First-principles data

With DD-r2SCANH, we obtain for O5 Sc2 Ti1 (Amm2, No. 38) a computed band gap of 5.71 eV. Calculations on N4 Sc1 Zr3 (Pm3̄m, No. 221) with linear response in r2SCAN yield an electron-phonon coupling λ of 0.595. With r2SCAN meta-GGA, we obtain for ZnGaAsS (R3m) a lattice thermal conductivity in its best direction at 300 K by the Boltzmann equation in r2SCAN of 20.39 W/(m K). With r2SCAN meta-GGA, we obtain for Co3 Ni13 (Amm2, No. 38) a largest atomic moment of 2.04 μB, a magnetisation of 1.04 T, a size of the spin polarisation at Fermi level of 79 % and a lead of parallel spins over the best other order of 59 meV per magnetic atom. With Eliashberg theory (on r2SCAN's linear response, with PBEsol's spin-orbit correction), we obtain for Hf2NbIn (Fm-3m) (spin-orbit: if heavy) a superconducting temperature by isotropic Eliashberg theory in r2SCAN, with any correction for spin-orbit coupling of 0.7 K, a superconducting temperature by anisotropic Eliashberg theory in r2SCAN, with any correction for spin-orbit coupling of 0.7 K, an electron-phonon coupling λ of 0.48, a logarithmic mean energy of the phonons that couple of 12.2 meV, a Sommerfeld coefficient γ in r2SCAN, with any correction for spin-orbit coupling of 10.94 mJ/(mol K²) and a London penetration depth without defects in r2SCAN, with any correction for spin-orbit coupling of 57 nm. Calculations on barium gallate (P2₁/m, No. 11) (temperature: 300, mass of: Ba, mass: 87.6) with Boltzmann equation in r2SCAN, with Ba's mass set to 87.6 yield a mean lattice thermal conductivity at 300 K by the Boltzmann equation in r2SCAN, with one element's mass changed of 6.35 W/(m K), a lattice thermal conductivity in its best direction at 300 K by the Boltzmann equation in r2SCAN, with one element's mass changed of 8.98 W/(m K), a lattice thermal conductivity in its worst direction at 300 K by the Boltzmann equation in r2SCAN, with one element's mass changed of 3.98 W/(m K), a ratio of the best direction's lattice thermal conductivity to the worst's at 300 K by the Boltzmann equation in r2SCAN, with one element's mass changed of 2.25, a mean lattice thermal conductivity with one isotope of each element at 300 K by the Boltzmann equation in r2SCAN, with one element's mass changed of 6.37 W/(m K) and a mean width of the phonons, as a share of their frequency, at 300 K by the Boltzmann equation in r2SCAN, with one element's mass changed of 3.17 %. Measurements on Ag2 Si2 Sr1 (I4/mmm) find a density of 5.94 g/cm³ (ThCr2Si2 type, X-ray density, X-ray diffraction). With r2SCAN meta-GGA, we obtain for Ag2 Si2 Sr1 (I4/mmm, No. 139) a density of 5.92 g/cm³, an energy above competing phases of 7 meV/atom and a states at Fermi level of 0.27 per eV per atom. With r2SCAN meta-GGA, we obtain for beta-PdZn (P4/mmm, No. 123) a density of 10.25 g/cm³, an energy above competing phases of -69 meV/atom, a cohesive energy of 3.38 eV/atom and a states at Fermi level of 0.20 per eV per atom. Calculations on a C1 Nb1 Zr2(112̄) slab (C2/m, No. 12) with r2SCAN meta-GGA yield a work function of 3.53 eV. Calculations on the (100) surface of NiGa5 (I4/mcm) (no spin) with DFT (PBEsol) yield a work function of 4.38 eV. Calculations on N4 Sc3 Ti1 (Pm3̄m, No. 221) with G0W0 from r2SCAN yield a lifetime of electrons at 2 eV by G0W0 of 4.0 fs, an inelastic mean free path of electrons at 2 eV by G0W0 of 2.0 nm, an inelastic mean free path of electrons at 5 eV by G0W0 of 0.79 nm, a lifetime of holes at 2 eV by G0W0 of 26.2 fs and an inelastic mean free path of holes at 2 eV by G0W0 of 12.6 nm. Calculations on Ge2 Pt2 Th1 (P4/nmm, No. 129) with r2SCAN, from the optical spectrum yield a plasma energy of the free electrons of 4.23 eV.